Simulation summary

- Pb4Se2SnTe3 (Imm2): PBEsol volume 31.0 Å³/atom
- B4Co2V (Immm): HISS volume 7.4 Å³/atom
- cadmium metaniobate (CdNb2O6) (C2/m): PBEsol volume 13.3 Å³/atom
- Ca4Cu2O3S3 (C2): PBEsol volume 16.5 Å³/atom
- CPRu2Y (Cmcm): PBEsol volume 14.3 Å³/atom
- CoFe2Mn2 (Cm): PBEsol volume 10.1 Å³/atom
- Ti2InAl (P4/mmm): PBEsol volume 17.1 Å³/atom
- MgRb2SnTe4 (I-42m): r2SCAN volume 37.1 Å³/atom
- TaVSn2Se8 (P-1): HSE06+D3(BJ) volume 22.9 Å³/atom
- Co5FeZr6 (Cmmm): EAM (force field) volume 16.0 Å³/atom
- Ba2Ga6GeSi (Amm2): r2SCAN volume 22.3 Å³/atom
- Ni2Si3W (Pmc21): BLYP volume 13.8 Å³/atom